Calculated properties

Crystal; Theory; log₁₀ of the hole density in cm⁻³
Cu2O with 10^17.7 calcium dopant atoms per cubic centimetre, synthesized at 625 °C with the anion share set to 1; VASP (PBEsol); 20.31